Calculated properties

- TiWSi2(100) slab (Imm2), 9.3 Å thick film: DFT-PBE calculated band gap 0.0 eV
- L12 TiPd3 (Pm-3m), (111) surface, 6.7 Å film: DFT-PBE (remark: doubtful: it includes the strain energy of another functional's geometry) E_surf 1.7 J/m^2
- molybdic oxide, P dopant on an O site (site 1 of 3) in a sheet, with 8.33% phosphorus: HSEsol (remark: doubtful) E_vac − E_VBM 8.4 eV
- Pt2Mo-type Ni2V(001) slab, 15.0 Å thick film: WC E_surf 3.4 J/m^2
- AlMg4Sb(11-20) slab (R-3m), 7.0 Å thick film: DFT-PBEsol calculated band gap 0.0 eV
- AlInPSb (R3m): revPBE N(E) within ~0.2 eV of E_F 0.063 states/eV per atom
- NiPdGe (P4/nmm), neutral antisite Ni on the Ge sublattice, pure-element reservoirs, 24-atom supercell: PET-OMat-S (machine-learned potential) energy of formation 2.0 eV
- Ge5SiN8 (Pm), Al substituting for Ge (site 2 of 5), 1 in 10: DFT-PBEsol unit cell dimension a 8.009 Å, b lattice parameter 3.046 Å, unit cell dimension c 7.989 Å, mean distance between the dopant and its 4 nearest neighbours 1.841 Å, volume change per atom 0.344 %
- GeBiSbTe4 (R3m): vdW-DF-cx (remark: doubtful: it includes the strain energy of another functional's geometry) E_form -0.2 eV/atom
- CaZnF4 (I41/a), (001) surface, 11.2 Å film: DFT-PBE conduction band minimum below the vacuum level 3.4 eV
- In3Al2GaS2Se4 (Cm): PBEsol+D3(BJ) (remark: doubtful: it includes the strain energy of another functional's geometry) mixing enthalpy with respect to Cm In3Ga3S2Se4 and Cm In3Al3S2Se4 -0.646 meV atom⁻¹
- SnGeSeTe (Pmc21), 2D sheet, 1-layer: PBE0@PBE (remark: doubtful) conduction band minimum below the vacuum level 2.9 eV
- rutile vanadium dioxide(100) slab (P42/mnm), 9.1 Å thick film: DFT-r2SCAN work function Φ 6.0 eV; vs measured: VO2 (P21/c): work function = 4.81 eV
- BAlAsSb (R3m), (11-20) surface, 7.7 Å film: DFT-PBEsol calculated min. direct gap 0.820 eV
- Ge3Si(10-10) slab (P63mc), H-terminated 6.9 Å slab: DFT-PBE (remark: doubtful: it includes the strain energy of another functional's geometry) surface energy referenced to the bulk and molecular H2 0.265 J/m^2
- CuAl, (110) film, about 10 Å thick: DFT-PBEsol work function Φ 4.4 eV